DFT results

compound & space group & theory & remark & result \\
\hline
SeZr & P4/nmm, no. 129 & GFN1-xTB (tight binding) & doubtful: it relaxed to a cell whose proportions differ from the given one's by over 8% & DOS near E_F (about ±0.2 eV) 5.054 states/eV per atom; average band velocity magnitude at E_F 0.638 10⁵ m/s \\
S3Sr & Aea2, no. 41 & PBEsol+D3(BJ) & without LO-TO splitting & ω_max(Γ) 464 cm^-1 \\
HgO3Sr2 & R-3m, no. 166 & PBEsol & - & compression modulus 74 GPa \\
AsClTe & P6_3mc, no. 186 & DD-RSH-CAM & - & computed band gap 1.77 eV \\